When tetragonal ScCuCl₄ (No. 82) is calculated with DFT (r2SCAN), the mean high-frequency relative permittivity is 3.410, the orientationally averaged refractive index in the long-wavelength limit is 1.847 and the linear birefringence (e-ray index minus o-ray index) is 0.117.